First-principles data

CrZnKCl6 [P-31c] by r2SCAN+U+rVV10 => energy of formation -1.58 eV/atom
SrCdS2O8 [P-3] by r2SCAN => energy of formation -1.94 eV/atom
V2BiCs3O8 [P-3m1] by r2SCAN => energy of formation -2.30 eV/atom
CrVO4-type AlPO4 by r2SCAN => energy of formation -2.81 eV/atom; vs measured: AlPO4 (berlinite, P3121): formation enthalpy = -1733.4 kJ/mol, or -2.9942 eV/atom (298.15 K)
CaAgZn3 [I4mm] by r2SCAN => energy of formation -0.21 eV/atom
CuF2 [Cmmm] by r2SCAN => energy of formation -1.74 eV/atom; vs measured: CuF2 (P21/c): formation enthalpy = -540 kJ/mol (298 K)
Ni4TiHf2Sb4 [I-42m] by r2SCAN => energy of formation -0.65 eV/atom
Al3Au2IrZr2Hf [Amm2] by r2SCAN => energy of formation -0.85 eV/atom
AcPbO2Cl [I4mm] by r2SCAN+rVV10 => energy of formation -2.61 eV/atom
SrSb5 [C2/m] by r2SCAN+rVV10 => energy of formation -0.31 eV/atom
Ba2Ag4GeBi3 [P-4m2] by r2SCAN+rVV10 => energy of formation -0.41 eV/atom
TiOSCl6 [P-1] by r2SCAN+U+rVV10 => energy of formation -1.26 eV/atom